Crystal & System & Method & Remark & Result \\
\hline
gaseous ZrF4(NHMe2)⁺ & doublet, in loosely held pieces, cation of: (dimethylamine)tetrafluorozirconium & ωB97X-D3(BJ) & - & Zr Hirshfeld charge 1.10 e; lowest net atomic charge on F from Hirshfeld population analysis -0.25 e; Hirshfeld charge of the most positive fluorine atom -0.24 e; Hirshfeld spin on Zr 0.00; Hirshfeld spin population per F atom 0.00 \\
the reaction cyclo[CH2CH2CH2CH2CH2CH]* → cyclo[CH2CH2CH2CH2CHCH]* + H* on Al-terminated Al3Ti(110) & - & harmonic transition-state theory on optB88-vdW//rev-vdW-DF2 & the same calculation in rev-vdW-DF2 missed its lab check on barriers & log10 of the forward rate coefficient in s⁻¹ at 200 °C 1.2; log10 of the forward rate coefficient in s⁻¹ at 300 °C 3.3; log10 of the forward rate coefficient in s⁻¹ at 400 °C 4.8; log10 of the reverse rate coefficient in s⁻¹ per surface site at 300 °C, for unit coverages of the reacting species 5.0 \\
aqueous half-reaction [Fe(OH)3(H2O)3] + e⁻ ⇌ [Fe(OH)3(H2O)]⁻ + 2 H2O & - & r2SCAN-D4/SMD//B3LYP-D4 with 12 explicit outer waters & the method's mean absolute error on like measurements is 0.30 V & E⁰ vs. standard hydrogen electrode -0.62 V \\
single Mo atom on freestanding graphene containing a C monovacancy at 2% biaxial tension & - & r2SCAN+rVV10 & this method missed its lab check & E$_{sheet}$ + E$_{free}$ atom − E$_{sheet}$+atom at the most stable site 7.50 eV; transition-state energy for penetration relative to the free atom -3.79 eV; energy of the Mo atom at its global minimum site, bulk Mo as reference -1.51 eV; energy relative to bulk Mo at the transition state for passing through 2.20 eV; ΔE$_{min}$ (ref. adatom on pristine sheet) -7.13 eV; relative energy of the pass-through transition state (zero: adatom on pristine sheet) -3.43 eV \\